## B at the Σ3 (111)[1-10] symmetric tilt grain boundary in bcc Mo, most stable interstitial site, one solute atom per 0.69 nm²
DFT-r2SCAN results
remark: this method missed its lab check
solute segregation energy, referenced to an interstitial site in bulk Mo (negative values favour segregation): -2.84 eV